Simulation summary

Compound  Symmetry  System  Functional  Remark  Electronic DOS in a window of about ±0.4 eV centered on the Fermi energy [states/eV per atom]
InAl$_{8}$  I4/mmm, No. 139  -  HSE06  doubtful  0.394
W$_{4}$Cr$_{5}$  I4/mmm, No. 139  neutral W-site vacancy (V$_{W}$), 27-atom cell  HSE06  -  0.488